Simulation summary

With Boltzmann equation in PET-MAD, on a structure that the potential relaxed and DFT didn't, we obtain for rhombohedral Ca<sub>2</sub>TiSnO<sub>6</sub> (space group R3) (temperature: 300) a wave-like tunneling fraction of κ<sub>L</sub> at 300 K from the Boltzmann transport equation with a machine learning potential of 5.10 %, a proportion of heat-carrying phonon scattering due to 4-phonon interactions at 300 K (Peierls-Boltzmann equation, machine-learning force field) of 3.0 %, a mean free path above which phonons carry half of the heat at 300 K (Boltzmann transport, machine-learned potential) of 54.3 nm, a 300 K lattice thermal conductivity (LTC) along a from the Peierls–Boltzmann equation using a machine-learned potential of 8.15 W/mK, a lattice contribution to the thermal conductivity along b at 300 K (Boltzmann transport, ML interatomic potential) of 8.15 W/mK and a lattice thermal conductivity along [001] at 300 K obtained by solving the BTE with MLIP force constants of 6.95 W/mK.
Calculations on K4Zn6Ga4SnSb12 (space group I-43m) (temperature: 300) with Boltzmann equation in PET-MAD, on a structure that the potential relaxed and DFT didn't yield a wave-like tunneling fraction of κ<sub>L</sub> at 300 K from the Boltzmann transport equation with a machine learning potential of 11.42 %, a proportion of heat-carrying phonon scattering due to 4-phonon interactions at 300 K (Peierls-Boltzmann equation, machine-learning force field) of 8.2 %, a mean free path above which phonons carry half of the heat at 300 K (Boltzmann transport, machine-learned potential) of 45.5 nm, a 300 K lattice thermal conductivity (LTC) along a from the Peierls–Boltzmann equation using a machine-learned potential of 1.46 W/mK, a lattice contribution to the thermal conductivity along b at 300 K (Boltzmann transport, ML interatomic potential) of 1.46 W/mK and a lattice thermal conductivity along [001] at 300 K obtained by solving the BTE with MLIP force constants of 1.46 W/mK.
With Boltzmann equation in PET-MAD, on a structure that the potential relaxed and DFT didn't, we obtain for tetragonal BeB<sub>2</sub>O<sub>4</sub> (space group I-4) (temperature: 300) a wave-like tunneling fraction of κ<sub>L</sub> at 300 K from the Boltzmann transport equation with a machine learning potential of 0.08 %, a proportion of heat-carrying phonon scattering due to 4-phonon interactions at 300 K (Peierls-Boltzmann equation, machine-learning force field) of 1.6 %, a mean free path above which phonons carry half of the heat at 300 K (Boltzmann transport, machine-learned potential) of 128.5 nm, a 300 K lattice thermal conductivity (LTC) along a from the Peierls–Boltzmann equation using a machine-learned potential of 133.62 W/mK, a lattice contribution to the thermal conductivity along b at 300 K (Boltzmann transport, ML interatomic potential) of 133.62 W/mK and a lattice thermal conductivity along [001] at 300 K obtained by solving the BTE with MLIP force constants of 160.47 W/mK.
Calculations on tetragonal Mg<sub>7</sub>Ge<sub>2</sub>Bi<sub>2</sub> (space group P4<sub>2</sub>/mmc) (temperature: 300) with Boltzmann equation in PET-MAD, on a structure that the potential relaxed and DFT didn't yield a wave-like tunneling fraction of κ<sub>L</sub> at 300 K from the Boltzmann transport equation with a machine learning potential of 14.23 %, a proportion of heat-carrying phonon scattering due to 4-phonon interactions at 300 K (Peierls-Boltzmann equation, machine-learning force field) of 5.0 %, a mean free path above which phonons carry half of the heat at 300 K (Boltzmann transport, machine-learned potential) of 28.8 nm, a 300 K lattice thermal conductivity (LTC) along a from the Peierls–Boltzmann equation using a machine-learned potential of 1.82 W/mK, a lattice contribution to the thermal conductivity along b at 300 K (Boltzmann transport, ML interatomic potential) of 1.82 W/mK and a lattice thermal conductivity along [001] at 300 K obtained by solving the BTE with MLIP force constants of 2.34 W/mK.